| compound | space group | case | method | remark | result | observed |
|---|---|---|---|---|---|---|
| Al4As3P | P-43m | - | PET-MAD-S 1.6+D3(BJ) (machine-learned potential) | - | longitudinal speed of sound in a polycrystal 6.109 km/s; transverse speed of sound in a polycrystal 3.489 km/s; elastic Debye temperature 412.1 K | - |
| monoclinic Sc4In3N7 | C2/m, no. 12 | Cd atom occupying an In lattice site (Cd_In) (site 1 of 2), 1-in-6 replacement | DFT (r2SCAN) | - | lattice constant a 10.28 Å; lattice constant b 4.567 Å; lattice constant c 7.217 Å; mean distance from the doped site to its 6 nearest neighbours 2.385 Å; change in volume per atom 0.441 % | - |
| rhombohedral InBP2 | R3m, no. 160 | (11-20) surface plane, 7.4 Å thick | DFT (PBE) | - | ionization energy 4.99 eV | - |
| rhombohedral AlBSb2 | R3m, no. 160 | Si atom occupying a B lattice site (Si_B), 1-in-7 replacement | DFT-LDA | - | density of states within about 0.4 eV of the Fermi level 0.160 states/eV per atom | - |
| orthorhombic HfSn3O8 | C222, no. 21 | neutral Sn monovacancy (V_Sn) (site 2 of 2), periodic cell with 36 atoms | DFT (r2SCAN) | - | mean outward shift of the defect site's first shell of neighbours 0.128 Å; largest shift of a host atom 0.395 Å | - |
| rock-salt BaO | - | - | DFT (r2SCAN) | - | mean electron mass 0.48 m_e | BaO (phase not stated): electron mass = 0.86 m_e (500 to 700 K, polaron, Hall mobility) |
| orthorhombic Co3CuAg2Sn2 | Pmm2, no. 25 | - | DFT (PBE) | doubtful | energy of formation 0.27 eV/atom | - |
| orthorhombic Ta2NbGe6 | C222, no. 21 | (001) surface plane, 6.8 Å thick | vdW-DF-cx | doubtful: it includes the strain energy of another functional's geometry | surface energy 2.16 J/m2 | - |
| tetragonal ScYN2 | P4/mmm, no. 123 | neutral N monovacancy (V_N) (next to 2 Sc and 4 Y), relative to the pure elements, supercell of 32 atoms | SevenNet-l3i5 (machine-learned potential) | - | defect formation energy 2.90 eV | - |
| rhombohedral LaLuCO | R3m, no. 160 | neutral Lu monovacancy (V_Lu), periodic cell with 28 atoms | DFT (PBEsol) | - | net spin moment of the cell 3 μB; largest spin moment on one atom 0.273 μB | - |
| tetragonal AlTaO4 | I-4m2, no. 119 | (100) surface plane, 7.6 Å thick | HSE06@PBE | - | electron affinity 3.11 eV | - |
| zinc-blende GaN | F-43m, no. 216 | Si atom occupying a Ga lattice site (Si_Ga), 1-in-16 replacement | DFT (PBE) | - | substitution energy -0.10 eV | - |
| monoclinic Cd5HgS3Te3 | Pm, no. 6 | - | DFT (PBE) | - | volume 31.0 Å³/atom | - |
| CuAu-ordered Ga0.5Al0.5N | - | - | HSE06@PBE | - | computed widest gap near the Fermi level 4.177 eV; computed gap between filled and empty levels 4.177 eV | - |
| tetragonal ordered PbS0.5Se0.5 | P4/mmm, no. 123 | (110) surface plane, 12.0 Å thick | DFT-LDA | - | electron affinity 3.64 eV | - |
| orthorhombic W2Mo | Fmmm, no. 69 | (010) surface plane, 8.9 Å thick | DFT (PBE) | - | work function 4.75 eV | - |
| β-AgMgSb | P4/nmm | - | DFT (PBE) | - | density of states within about 0.4 eV of the Fermi level 0.313 states/eV per atom | - |
| B6C3SeS2 | - | 2D sheet | hybrid DFT (HSE06) | - | computed widest gap near the Fermi level 2.148 eV; computed gap between filled and empty levels 2.148 eV | - |
| orthorhombic Ta2O5 | Cmmm, no. 65 | (010) surface plane, 19.5 Å thick | DFT (PBEsol) | - | surface energy 0.75 J/m2 | - |
| tetragonal CsRbFCl | P4mm, no. 99 | neutral Cl monovacancy (V_Cl), periodic cell with 32 atoms | DFT (PBE) | - | net spin moment of the cell 1 μB; largest spin moment on one atom 0.015 μB | - |
| trigonal ordered WS1.5Te0.5 | P3m1, no. 156 | neutral W monovacancy (V_W) (next to 3 S and 3 Te), relative to the pure elements, supercell of 24 atoms | DFT-LDA | doubtful: it includes the strain energy of another functional's geometry | defect formation energy 3.14 eV | - |
| 1T-TiTe2 | P-3m1 | sheet, 1 layer | PBEsol+D3(BJ)-ATM | - | cleavage energy 0.94 J/m2 | - |
| Heusler ZrCu2Al | Fm-3m, no. 225 | (110) surface plane, 8.7 Å thick | DFT-LDA | - | density of states within about 0.2 eV of the Fermi level 0.484 states/eV per atom | - |
| cubic MnCr2O4 | F-43m, no. 216 | Ge atom occupying a Cr lattice site (Ge_Cr), 1-in-8 replacement | DFT (PBE) | doubtful: the moment doesn't fit the electron count, so bands are partly filled on this k-mesh | net spin moment of the cell 20.13 μB; largest spin moment on one atom 4.421 μB | - |
| trigonal Ba3Si6N2O12 | P-3, no. 147 | - | WC | - | computed band gap 4.80 eV | optical gap = 5.25 eV (powder, Tauc plot with exponent 1/2, diffuse reflectance) |
| Sc2In2AlN5 | Imm2 | neutral Sc-on-In antisite (site 2 of 2), 30-atom cell | DFT (PBEsol) | - | mean outward shift of the defect site's first shell of neighbours -0.054 Å; largest shift of a host atom 0.079 Å | - |
| rhombohedral ordered Cd0.4Zn0.6S0.6Se0.4 | R3m, no. 160 | (11-20) surface plane, 5.9 Å thick | DFT (PBE) | doubtful: it includes the strain energy of another functional's geometry | surface energy 0.32 J/m2 | - |
| B2 FeCo | Pm-3m, no. 221 | (110) surface plane, 9.9 Å thick | DFT (PBEsol) | - | net moment 2.21 μB/atom | - |
| c-Si | - | neutral H in an interstitial position (H_i), periodic cell with 32 atoms | DFT (PBE) | - | computed widest gap near the Fermi level 0.358 eV; computed gap between filled and empty levels 0.000 eV | undoped Si (Fd-3m): band gap = 1.17 eV (0 K) |
| rhombohedral NbSSe | R3m, no. 160 | 2D sheet, layer count 1 | DFT-LDA | - | density of states within about 0.2 eV of the Fermi level 0.920 states/eV per atom | - |
| Hf2Ta3NbC6 | Pm | B substituting for C (site 2 of 6), 1 in 12 | DFT (r2SCAN) | - | lattice constant a 5.551 Å; lattice constant b 3.203 Å; lattice constant c 7.852 Å; mean distance from the doped site to its 6 nearest neighbours 2.291 Å; change in volume per atom 0.755 % | - |
| Y2ScAlO6 | - | (11-20) thin film, ≈8 Å thick, O → S substitution at the outermost O sites | DFT (PBEsol) | - | ionization energy 7.19 eV | - |